First-principles data

Calculations on an m-ZrO₂ (110) slab in vacuum (P21/c, 8 cation layers) (3 NH₃ adsorbed on each surface per 39 Å² cell) with r2SCAN+rVV10 (remark: the same calculation in HSE06 missed its lab check; some molecules are loosely bound and turn easily; sensitive to the arrangement of H; the k-mesh can miss a band edge) yield a depth of the bulk valence band maximum below the average of the two surface vacuum levels of 5.55 eV.
With RPBE on r2SCAN geometries, we obtain for vacancy-assisted W migration in molybdenum (Mo) (space group Im3̄m, cubic) (substitutional on the Mo site, paired with V_Mo) (remark: the same calculation in r2SCAN missed its lab check on differences between solutes) an activation energy of diffusion with equilibrium vacancies of 4.23 eV and an activation energy of diffusion at a fixed vacancy concentration of 1.44 eV.
Calculations on the solute Si on the (111) surface of Cu (space group Fm-3m) (unreconstructed, with the A step (close-packed, with a square microfacet), on the vicinal (557) surface with terraces 12.4 Å wide, one Si per 7.6 Å of step, with Si in place of a top-layer Cu atom at the step's foot) with PBEsol (remark: converged only to about 0.04 eV) yield a ΔΦ relative to the clean surface of 0.04 eV.
With ωB97M-V//r2SCAN+rVV10, we obtain for fluorinated m-HfO₂(1̄11) (18.3 F/nm²) with adsorbed Si₂H₆ (molecular adsorption, coverage 0.76 nm⁻²) (remark: not checked against measurements; the surface is metastable, as it has a lower form) an adsorption energy, defined as E(adsorbate/surface) − E(surface) − E(free adsorbate) of -0.47 eV.
Calculations on a C atom (in C6H18HfN3; bonded to 3 H and N; one of 6 alike) of the adsorbed product of the step O-H* + Hf(NMe2)4 → O-Hf(NMe2)3* + HNMe2 on Ge(100)(2×1) with 0.5 ML OH and 0.5 ML H paired on each dimer, with OH confined to one side of the row (adsorption density 0.78 nm⁻²) with PBEsol ΔSCF on r2SCAN+rVV10 geometries (remark: its lab check passed, but had no case like this; the product may have lower forms) yield a binding energy E_b of the carbon 1s level with respect to the vacuum level of the surface without adsorbates (calibrated to one measured line) of 290.21 eV.
With unimolecular rate theory on PBE0-D3(BJ), we obtain for gaseous Ta(CH3O)5 (partial pressure 10 Pa in 100 Pa of N₂) (remark: the same calculation in ωB97M-V missed its lab check on main-group rates; faster routes may be missing) a lg(k/s⁻¹) at 100 °C, total for one-step unimolecular decomposition of -15.3, a lg(k/s⁻¹) at 200 °C, total for one-step unimolecular decomposition of -8.1, a lg(k/s⁻¹) at 300 °C, total for one-step unimolecular decomposition of -4.4, a lg(k/s⁻¹) at 400 °C, total for one-step unimolecular decomposition of -1.9 and a temperature giving a total first-order rate constant of 0.01 s⁻¹ for one-step unimolecular decomposition of 395 °C.
Calculations on a Ga atom (neighbours O at 1.83, 1.85, 1.86 and 1.87 Å; nearest metal Zn at 3.08 Å; 2.39 Å from the defect) at interstitial H (charge 0; as H on metal; nearest metals Zn at 1.7 Å, Ga at 2.4 Å, In at 2.7 Å, Zn at 2.8 Å and Ga at 2.9 Å) in a-InGaZnO₄ with LAK on r2SCAN geometries (remark: a learned potential made the glass; the structure isn't a minimum in HSE06; the isotropic part lacks core polarization; this form is never the stable one in HSE06) yield a ⁶⁹Ga isotropic HFC constant of -46.5 MHz, a principal value of A(⁶⁹Ga) with the smallest magnitude of -45.4 MHz, a ⁶⁹Ga hyperfine coupling A_yy (intermediate-magnitude principal value) of -45.6 MHz and a ⁶⁹Ga HFC tensor principal value of greatest magnitude of -48.6 MHz.
Calculations on the gas-phase dissociative ionization e⁻ + TiCpCl3 → TiCpCl2⁺ + Cl + 2 e⁻ with PBE0-D3(BJ)//ωB97X-D3(BJ) (remark: not checked against measurements) yield a thermochemical reaction threshold ΔE(0 K) of 11.28 eV.